Calculations on a nickel atom occupying a hafnium lattice site in monoclinic hafnium oxide (#14) (charge +2, spin 1, about C1 symmetry, nucleus: Ni with 6 O at 1.84 to 2.01 Å, part of the defect, 1.94 Å from the atom with the most spin) with PBEsol on HSE06 geometries (remark: transition-metal guests' couplings missed their lab check; a lower, rearranged state exists; the orbital term is left out, and may be large) yield a ⁶¹Ni anisotropic hyperfine interaction constant b (A<sub>∥</sub> = a + 2b) of 1.52 MHz.
With hybrid DFT (HSE06), we obtain for vacant O site near the boundary between non-crystalline Al<sub>2</sub>O<sub>3</sub> and non-crystalline InGaZnO<sub>4</sub> (at a depth of 0.2 Å in amorphous InGaZnO<sub>4</sub> from interface 1, with 1 Al, 1 Ga and 1 Zn nearest neighbors) (remark: one site in one model; a metastable level; the glass itself may hold the carrier; this method missed its lab check) a (+1/0) charge transition level above the a-InGaZnO<sub>4</sub> VBM of 2.12 eV, an E<sub>C</sub> − E<sub>t</sub> (+1/0, a-InGaZnO<sub>4</sub>) of 0.51 eV, a (+1/0) charge transition level above the a-Al<sub>2</sub>O<sub>3</sub> VBM of 1.73 eV and an E<sub>C</sub> − E<sub>t</sub> (+1/0, a-Al<sub>2</sub>O<sub>3</sub>) of 3.71 eV.
Calculations on a C atom (bonded to 3 H and C; C-C 1.52 Å) of intact adsorbed acetylacetone (enol) on bare C54-phase TiSi<sub>2</sub>(001) (at a coverage of 0.64/nm²) with r2SCAN+rVV10 (remark: the thin slab distorts; the surface is metastable, as it has a lower form) yield a C-H bond length (min) of 1.09 angstrom, a maximum C–H bond length of 1.10 angstrom and a height z (z = 0 at the top heavy atom of the adsorbate-free surface) of 2.6 angstrom.
With PBEsol on HSE06 geometries, we obtain for tellurium on a lattice site in c-silicon (charge +1, spin 1/2, about Td symmetry, nucleus: Si with 3 Si at 2.34 Å and 1 Te at 2.65 Å, with the most spin, mean of 4 alike) (remark: probably depends on the cell's size; sensitive to the k-mesh) a net unpaired spin inside the atomic Voronoi polyhedron of 0.072 electrons.
Calculations on the intrinsic stacking fault on (111) in a random diamond-cubic Si0.833Sn0.167 alloy (without segregation) with DFT (r2SCAN) yield an expansion normal to the fault plane of 0.038 angstrom.
With rev-vdW-DF2//r2SCAN+rVV10, we obtain for hydroxylated wz-ZnO(0001) with a bridging OH density of 5.6 nm⁻², after 0.9 nm⁻² of the OH were replaced by F (surface area of 1.08 nm² per cell) (remark: the polar slab has an unscreened field) an E<sub>vac</sub>(modified) − E<sub>vac</sub>(unmodified), each relative to the potential deep in the slab of 0.42 eV.
Calculations on wurtzite GaN with Sc on 8.33% of the cation sites ((0001) film at -2% biaxial strain, one quasi-random Ga44Sc4N48 cell, single domain) with DFT (r2SCAN) (remark: the same calculation in r2SCAN+rVV10 missed its lab check) yield a d<sub>33</sub>,f along the film normal of 1.52 pm/V.
With LAK on r2SCAN geometries, we obtain for β-Ga2O3 (C2/m) with Ti on 8.33% of the Ga sites (3.2×10²¹ cm⁻³) (periodic array of neutral dopants, site beside 6 O, at the undoped r2SCAN lattice, no spin-orbit coupling) (remark: not checked against measurements) a mean energy of the minority-spin Ti d level in the conduction band (above the valence band edge) of 6.32 eV, a bottom of the minority-spin Ti d level in the conduction band (above the valence band edge) of 5.21 eV, a top of the minority-spin Ti d level in the conduction band (above the valence band edge) of 8.51 eV, an occupancy of the minority-spin Ti d resonance in the conduction band of 0.0 % and a share on Ti of the minority-spin Ti d level in the conduction band of 65 %.
Calculations on the reaction O-H* + SiMe3(NMe2) → O-SiMe3* + HNMe2 (SiMe3(NMe2) = (dimethylamino)trimethylsilane) on (0001) face of 4H-SiC with a single OH on every outermost silicon (A = 0.98 nm² per cell) with HSE06-D3(BJ)//r2SCAN+rVV10 (remark: r2SCAN+rVV10 missed its lab check on barriers; a higher saddle may lie on the way; on the hexagonally stacked one of this polytype's two terraces) yield an activation energy E<sub>a</sub> referenced to the adsorbed state of 1.64 eV and a transition-state level, with the zero of energy at the separated reactants of 1.01 eV.
Calculations on anatase TiO<sub>2</sub>:Y,W (2 Y and 1 W at Ti sites, 8-formula-unit cell) (relaxed to zero stress, lowest-energy configuration sampled, SG P1, axes as in ideal anatase, a ≤ b) with PBEsol on r2SCAN+rVV10 geometries (remark: not checked against measurements; the anatase cell is partly reconstructed) yield a mean Born effective charge Z*<sub>aa</sub> of W of 4.53 e, an average W Born charge Z* parallel to b of 7.00 e, a mean tungsten Born dynamical charge along c of 5.56 e, a mean Born effective charge Z*<sub>aa</sub> of O of -2.70 e, an average O Born charge Z* parallel to b of -2.86 e and a mean oxygen Born dynamical charge along c of -2.36 e.
With harmonic transition-state theory on optB88-vdW//rev-vdW-DF2, we obtain for the reaction Mo(acac)* → Mo* + acac* on Mo(111) (acac: acetylacetonate) (remark: the same calculation in rev-vdW-DF2 missed its lab check on barriers; the barrier may be too low, as DFT didn't follow the whole path; an earlier saddle may be higher; the saddle is mainly another motion than the bond's breaking) a decadic logarithm of the forward rate coefficient in s⁻¹ at 200 °C of 4.0, a decadic logarithm of the forward rate coefficient in s⁻¹ at 300 °C of 5.6, a decadic logarithm of the forward rate coefficient in s⁻¹ at 400 °C of 6.8 and a log₁₀(k_−1/s⁻¹), reverse step, per site with θ = 1 for each reacting adsorbate, T = 300 °C of 4.3.
Calculations on phosphorus at an interstitial site in ordered Sc<sub>0.125</sub>Al<sub>0.875</sub>N (#8) (chemically ordered alloy) with DFT (r2SCAN) (remark: the guest may have taken a host atom's site; this charge state isn't settled) yield a r<sub>min</sub>(P–N), charge state q = +5 of 1.65 angstrom and a r<sub>min</sub>(P–Al), charge state q = -3 of 2.19 angstrom.